[PET-OMat-S (machine-learned potential)] Ru₂CoPt₄Ag in No. 123: bulk elastic modulus = 212 GPa
[HSE06+D3] TiSn₃SSe₇ in No. 156, -0.75% equibiaxial strain in (0001): calculated Eg^dir = 0.920 eV, total energy per atom referenced to zero strain = 1.317 meV per atom, average in-plane stress (σxx + σyy)/2 (tensile > 0) = -1.063 GPa